Computed values

Ti8C3P2N3 (space group P-3m1, trigonal) | r²SCAN | absorption cross section per unit volume of a small sphere in water from 400 to 700 nm: 19 μm²/μm³ | absorption cross section per unit volume of a small sphere in water from 700 to 1350 nm: 4.4 μm²/μm³
Au6Zn (space group P4/mmm, tetragonal) | r²SCAN | absorption cross section per unit volume of a small sphere in water from 400 to 700 nm: 28 μm²/μm³ | absorption cross section per unit volume of a small sphere in water from 700 to 1350 nm: 2.2 μm²/μm³